Within SevenNet-0 (machine-learned potential), a (010)-oriented surface of orthorhombic CdZnO2 [Pmc21] (film thickness 18.0 Å) is found to have a surface energy of 0.69 J/m2.
Within PBEsol, a (0001)-oriented surface of α-quartz silica [P3121] (film thickness 10.9 Å) is found to have a surface energy of 2.40 J/m2. As measured, SiO2 (quartz, P3121) has a mean surface energy of 0.78 J/m² (powder).
A (111)-oriented surface of cubic Mn (manganese) [Fm-3m] (film thickness 6.1 Å) was studied in MACE-MPA-0 (machine-learned potential), where its surface energy equals 2.25 J/m2.
Within MACE-MPA-0 (machine-learned potential), the (110) surface of Cr3Te [Fm-3m] (4.2 Å film) is found to have a surface energy of 0.58 J/m2.
Within PBE+D3, a (110)-oriented surface of rock salt zinc oxide (film thickness 6.1 Å) (remark: doubtful: it includes the strain energy of another functional's geometry) is found to have a surface energy of 1.69 J/m2.
Within PBE, the (11-20) surface of VNiF [R3m] (5.2 Å film) is found to have a surface energy of 1.17 J/m2.
Within PBE, the (11-20) surface of CuPt-ordered InGaSb2 [R3m] (8.9 Å film) (remark: doubtful: it includes the strain energy of another functional's geometry) is found to have a surface energy of 0.34 J/m2.
A (10-10)-oriented surface of hexagonal YLiSi [P-62m] (film thickness 12.0 Å) was studied in optB88-vdW, where its surface energy equals 1.46 J/m2.
Within LDA, a (100)-oriented surface of orthorhombic Cu3Sn [Pmmn] (film thickness 4.3 Å) (remark: doubtful: it includes the strain energy of another functional's geometry) is found to have a surface energy of 1.54 J/m2.
Within revPBE+D3, the (100) surface of Cd2Hg2ZnS5 [Imm2] (8.1 Å film) is found to have a surface energy of 0.52 J/m2.
Within PBE, a (100)-oriented surface of tetragonal Cd3Hg2SeTe4 [I-4m2] (film thickness 4.6 Å) is found to have a surface energy of 0.14 J/m2.
Within PET-OMat-S (machine-learned potential), a (010)-oriented surface of orthorhombic CrFeTe2 [Imm2] (film thickness 11.4 Å) is found to have a surface energy of 0.67 J/m2.
A (0001)-oriented surface of hexagonal TaSi [P63/mmc] (film thickness 4.9 Å) was studied in LDA, where its surface energy equals 1.68 J/m2.
Within PBEsol, a (110)-oriented surface of tetragonal NiCuAl2 [P4/mmm] (film thickness 4.1 Å) is found to have a surface energy of 1.51 J/m2.
A (110)-oriented surface of cubic Cs2SiF6 (cesium hexafluorosilicate) [Fm-3m] (film thickness 12.5 Å) was studied in optB88-vdW (remark: doubtful: it includes the strain energy of another functional's geometry), where its surface energy equals 0.28 J/m2.
Within AM05, a (11-20)-oriented surface of wurtzite aluminum phosphide [P63mc] (film thickness 9.6 Å) is found to have a surface energy of 0.86 J/m2.